1. RbY2TlTe4 (rubidium yttrium thallium telluride) (#187): PET-OMat-S (machine-learned potential) lowest optical phonon at the zone centre (negative if imaginary) 27.82 cm⁻¹, mean lattice thermal conductivity at 300 K 0.914 W/(m K), lattice thermal conductivity across the c axis at 300 K 1.148 W/(m K), lattice thermal conductivity along the c axis at 300 K 0.446 W/(m K), mean lattice thermal conductivity at 300 K with a single isotope of each element 0.916 W/(m K)
2. Zn2Mg2S3Te (#160): DFT-HSE06 lattice constant a 4.034 Å, lattice constant c 40.22 Å, density 3.543 g/cm³, mean distance to the nearest neighbour 2.424 Å, shortest distance from Zn to its first shell of neighbours 2.345 Å, longest distance from Zn to its first shell of neighbours 2.433 Å
3. alpha-Pt2Si, -2.4% biaxial strain in the (100) plane: WC calculated band gap 0.00 eV
4. intermetallic TiIr2Zn (#123): optB88-vdW (remark: doubtful: it includes the strain energy of another functional's geometry) formation energy -0.62 eV per atom
5. MgAs2 (magnesium arsenide) (#98): SevenNet-0 (machine-learned potential) lowest optical phonon at the zone centre (negative if imaginary) 45.33 cm⁻¹
6. Ti5MoAl2C4 (P3m1): DFT-r2SCAN density of states within about 0.4 eV of the Fermi level 0.316 states/eV per atom
7. intermetallic TiNbMg (#44): DFT-r2SCAN volume 18.5 Å³ per atom
8. rock salt ScSe (#225), +0.75% biaxial strain in the (110) plane: DFT-r2SCAN (remark: without LO-TO splitting) highest zone-center phonon 237 cm⁻¹
9. PbCa2SrTeSe3 (#6): evGW0@r2SCAN calculated band gap 3.22 eV
10. PtTiSSe3 (#156): r2SCAN+D3(BJ) calculated band gap 0.00 eV
11. intermetallic V2Fe (#63): MACE-MPA-0 (machine-learned potential) formation energy -0.13 eV per atom
12. Rb2TeS2 (#36), +3% biaxial strain in the (001) plane: B3PW91 calculated smallest direct gap 2.355 eV